Computed values

Within r²SCAN+rVV10 on rev-vdW-DF2 geometries, an ordered monolayer of the phosphonic acid C7H9O3P (R-PO(OH)2 → RPO3H* + H*, R = benzyl, H* on a surface anion) on bare anatase TiO2(101) (remark: not checked against measurements; a small difference, which magnifies errors; at one density or more, protons moved, so the layer isn't quite the equation's product) is found to have an incremental reaction energy per added molecule (2.58 → 3.45 nm⁻², negative if exothermic) of -2.2 eV and an incremental reaction energy per added molecule (3.45 → 5.17 nm⁻², negative if exothermic) of -1.2 eV. Within optB88-vdW on rev-vdW-DF2 geometries, an ordered monolayer of the carboxylic acid C12H24O3 (R-COOH → RCOO* + ½ H2, R = 11-hydroxyundecyl) on bare Ni(111) surface (remark: not checked against measurements; a small difference, which magnifies errors) is found to have an incremental reaction energy per added molecule (3.85 → 4.81 nm⁻², negative if exothermic) of -2.4 eV and an incremental reaction energy per added molecule (4.81 → 5.50 nm⁻², negative if exothermic) of -2.2 eV. Within r²SCAN+rVV10 on rev-vdW-DF2 geometries, an ordered monolayer of the phosphonic acid C11H26NO3P (R-PO(OH)2 → RPO3H* + H*, R = 11-aminoundecyl, H* on a surface anion) on bare monoclinic ZrO2(-111) (remark: not checked against measurements; a small difference, which magnifies errors; at one density or more, a proton has passed between the heads, so the equation gives their average form; at one density or more, protons moved, so the layer isn't quite the equation's product) is found to have an incremental reaction energy per added molecule (2.25 → 4.51 nm⁻², negative if exothermic) of -2.8 eV. Within BEEF-vdW on rev-vdW-DF2 geometries, an ordered monolayer of the amine C8H19N (R-NH2 → RNH2*, R = octyl) on bare rutile SnO2(110) (remark: not checked against measurements; sensitive to the slab's thickness; a small difference, which magnifies errors) is found to have an incremental reaction energy per added molecule (2.33 → 3.11 nm⁻², negative if exothermic) of -1.1 eV.